Computed values

Ca2PtAu (space group Amm2, No. 38), (010) facet, 3.9 Å film by rev-vdW-DF2 (remark: doubtful) -> density of states within about 0.2 eV of the Fermi level 0.599 states/eV per atom
Nb2WCo8Al (space group R3m), Mo substituting for W, 1 in 4 by r²SCAN -> density of states within about 0.4 eV of the Fermi level 0.955 states/eV per atom, spin polarisation near the Fermi level -34.30 %, largest spin moment on one atom 1.763 μB
CaCu2Si (space group P63/mmc) by PET-OMAD-S (machine-learned potential) -> formation energy -0.34 eV per atom
Ga2Al3As4Sb (space group Imm2) by r²SCAN -> formation energy -0.48 eV per atom
Sc4In3N7 (space group R3) by rSCAN -> computed widest gap near the Fermi level 2.201 eV, computed gap between filled and empty levels 2.201 eV
La3Mn2Sb3O14 (space group R-3m, No. 166), bismuth incorporated on the antimony sublattice (Bi_Sb), 1 in 6 by HSE -> computed widest gap near the Fermi level 1.882 eV, computed gap between filled and empty levels 1.882 eV, net spin moment of the cell 18 μB, largest spin moment on one atom 4.458 μB
CaLa3In12 (space group P4/mmm, No. 123), neutral indium monovacancy (V_In) (site 1 of 5), 32-atom cell by SOGGA -> density of states within about 0.4 eV of the Fermi level 0.514 states/eV per atom
CaSiN2 (space group I-42d, No. 122), germanium incorporated on the silicon sublattice (Ge_Si), 1 in 16 by HSE -> lattice constant a 5.228 Å, lattice constant c 7.055 Å, mean distance from the doped site to its 4 nearest neighbours 1.851 Å, change in volume per atom 0.637 %
RuPtAgAl6 (space group P4mm, No. 99) by PBEsol+DMFT -> largest lasting moment of a d shell in the paramagnet 0.072 μB, largest instantaneous moment of a d shell 1.363 μB, mass enhancement of the quasiparticles 1.030
CoNi2Ga3 (space group P4/mmm, No. 123), platinum incorporated on the cobalt sublattice (Pt_Co), 1 in 4 by r²SCAN -> density of states within about 0.4 eV of the Fermi level 0.386 states/eV per atom, spin polarisation near the Fermi level -9.19 %, net spin moment of the cell 3.976 μB, largest spin moment on one atom 1.254 μB
HfWPd2Si2 (space group Pmn2_1, No. 31) by optB86b-vdW (remark: doubtful: it includes the strain energy of another functional's geometry) -> formation energy -0.57 eV per atom
Zr3Co2PdAl3 (space group P-62m, No. 189) by HSE -> density of states within about 0.2 eV of the Fermi level 0.399 states/eV per atom
Pt5Sn2 (space group P4/mmm, No. 123), nickel incorporated on the platinum sublattice (Ni_Pt) (12-fold site), 1 in 20 by GGA-PBEsol -> substitution energy 0.06 eV
CsCdTlCl6 (space group P312, No. 149), (11-20) facet, 13.6 Å film by MACE-MPA-0 (machine-learned potential) -> surface energy 0.08 J/m²
SrAg2Zn2 (space group P4/nmm, No. 129), (100) facet, 4.5 Å film by HSE (remark: doubtful) -> work function 3.36 eV
MgRu6As4 (space group P-6m2, No. 187) by r²SCAN -> lattice constant a 7.213 Å, lattice constant c 3.663 Å